Calculated properties

tetragonal SrTiO3 (space group I4/mcm), Cu on Ti's site, charge -1, spin 1, about C1 symmetry, nucleus: Sr with 12 O at 2.67 to 2.87 Å, 3.34 Å from the atom with the most spin, mean of 6 alike by PBEsol on HSE06 geometries (remark: some of the distortion may be the host's own; the isotropic part lacks core polarization) → isotropic HFC of ⁸⁷Sr 0.53 MHz, dipolar hyperfine coupling constant T of ⁸⁷Sr (A∥ = a_iso + 2T) -0.04 MHz